Simulation summary

Task: estimate the finite-field PBEsol result for those unreacted O-H bonds that were held in place (4 per cell) around the step O-H* + HfCl4 → O-HfCl3* + HCl on hydroxylated hexagonal La2O3(0001), with 10.0 OH per nm² (1.2 nm² cell) (remark: not checked against measurements; one of several forms of this termination; the product may have lower forms; each bond is taken as a local mode).
Answer: ΣI_IR of their stretches (after the step, E ∥ surface normal) 53 km/mol

Q: What does finite-field PBEsol give for those unreacted Si-H bonds that were held in place (14 per cell) around the step H* + H* → H2(g) (with one atom from each of two neighbouring top atoms that aren't dimerised (SiH-H and GeH-H); each site atom also has an outer H) on Si(001)-(2×1) surface covered with adsorbed hydrogen (2.4 nm² cell) (remark: not checked against measurements; the product may have lower forms; each bond is taken as a local mode)?
A: The ΣI_IR of their stretches (after the step, E ∥ surface normal) is 186 km/mol.

Q: What does finite-field PBEsol give for those unreacted O-H bonds that were held in place (5 per cell) around the step O-H* + RuCp2 → O-Ru(C5H5)* + CpH on α-cristobalite SiO2(101) with a single-silanol density of 4.9 nm⁻² (1.6 nm² cell) (remark: not checked against measurements; each bond is taken as a local mode)?
A: The sum of the infrared intensities of their stretching vibrations before the step, for light polarized along the surface normal is 35 km/mol.

Task: estimate the finite-field PBEsol result for those unreacted N-H bonds that were held in place (16 per cell) around the step N-H* + HfCl4 → N-HfCl3* + HCl on β-Si3N4(0001) with 6.0 NH2/nm² and 6.0 NH/nm² (1.5 nm² cell) (remark: not checked against measurements; each bond is taken as a local mode).
Answer: sum of the infrared intensities of their stretching vibrations before the step, for light polarized along the surface normal 164 km/mol

Q: What does finite-field PBEsol give for those unreacted O-H bonds that were held in place (3 per cell) around the step O-H* + SiMe3(NMe2) → O-SiMe3* + HNMe2 on (OH + H)/AlN(10-10) at full coverage (one OH atop each surface Al, one H atop each surface N) (0.9 nm² cell) (remark: not checked against measurements; the product may have lower forms; each bond is taken as a local mode)?
A: The ΣI_IR of their stretches (after the step, E ∥ surface normal) is 21 km/mol.

Task: estimate the finite-field PBEsol result for those unreacted Si-H bonds that were held in place (14 per cell) around the step Cl* + H* → HCl(g) (with both atoms from the first of two neighbouring top atoms that aren't dimerised (SiH-Cl and SiH-H); each site atom also has an outer H) on otherwise hydrogen-covered germanium(001)-2×1 with a top layer of silicon (2.6 nm² cell) (remark: not checked against measurements; the product may have lower forms; each bond is taken as a local mode).
Answer: ΣI_IR of their stretches (after the step, E ∥ surface normal) 206 km/mol

Q: What does finite-field PBEsol give for those unreacted O-H bonds that were held in place (7 per cell) around the step O-H* + SiMe3(NMe2) → O-SiMe3* + HNMe2 on amorphous Al2O3 with 7.2 OH per nm² (1.1 nm² cell) (remark: not checked against measurements; one small patch, and a learned potential made the glass; the product may have lower forms; each bond is taken as a local mode)?
A: The ΣI_IR of their stretches (after the step, E ∥ surface normal) is 219 km/mol.